Computed values

optB86b-vdW gives a (100) film of manganese aluminum germanide (about 8 Å thick, with Hf for the outermost Mn) a D(E) averaged from about 0.2 eV below to about 0.2 eV above E$_{F}$ of 0.534 states/eV per atom, a near-E$_{F}$ spin polarization of -11.33 % and a maximum site-projected spin moment of 2.138 Bohr magnetons.
LDA predicts that the Al$_{3}$BAs$_{4}$ (11$\bar{2}$0) surface (R3m) (5.8 Å film) has an ionisation energy of 4.86 eV.
revPBE predicts that the lithium iron arsenide (100) surface (P4/nmm) (3.8 Å film) (remark: doubtful: it includes the strain energy of another functional's geometry) has a surface energy of 0.93 J m⁻².
r²SCAN predicts that TiGeSi$_{2}$C$_{2}$Sn$_{2}$ (P3m1) has an E$_{form}$ of 0.53 eV/atom.